Computed values

Fr2KVF6 (R-3m) by r2SCAN+U => magnetic moment 0.20 μB/atom
A15 Nb3Ga (Pm-3n) by r2SCAN meta-GGA => R at λ = 450 nm 53 %, R at λ = 550 nm 58 %, R at λ = 633 nm 61 %, R at λ = 650 nm 60 %
ordered TlI0.5Br1.5 (Ibam) by r2SCAN+SOC => VB spin splitting 0.00 meV, k-linear spin-splitting coefficient of the valence band 0.00 eV Å, CB spin splitting 0.00 meV, linear spin-splitting coefficient of the conduction band 0.00 eV Å
Sr3Ca4Sn3N2 (Cmmm) by r2SCAN meta-GGA => interband imaginary permittivity ε″ at 0.5 eV 12, interband imaginary permittivity ε″ at 0.75 eV 4.5, interband imaginary permittivity ε″ at 1 eV 5.1, interband imaginary permittivity ε″ at 1.25 eV 9.1, interband imaginary permittivity ε″ at 1.5 eV 13, interband imaginary permittivity ε″ at 2 eV 10